DFT results

We ran HSE06 on r²SCAN geometries on a Ga atom (bonded to 4 O; 3.45 Å from the defect) at an O vacancy (charge 0; the missing O was bonded to 1 In, 1 Ga and 2 Zn; nearest metals In at 1.6 Å, Zn at 1.8 Å, Ga at 2.3 Å, Zn at 2.8 Å and Ga at 3.4 Å) in amorphous InGaZnO4 quenched at 270 K/ps (remark: such values missed their lab check; a learned potential made the glass) and found that its ⁷¹Ga C_Q is 14.2 MHz.
We ran LAK on r²SCAN geometries on a Ga atom (bonded to 5 O; to 4 O without the defect; 2.72 Å from the defect) at interstitial H (charge -1; as a hydroxyl; nearest metals Ga at 2.4 Å, Ga at 2.6 Å, Ga at 2.7 Å, Ga at 2.8 Å and Ga at 2.9 Å) in glassy Ga2O3 (remark: such values missed their lab check; a learned potential made the glass; metals trap two of the electrons, and in HSE06 such forms are almost never as stable as charge +1; includes a lasting rearrangement of the glass) and found that its ⁷¹Ga C_Q is -14.8 MHz.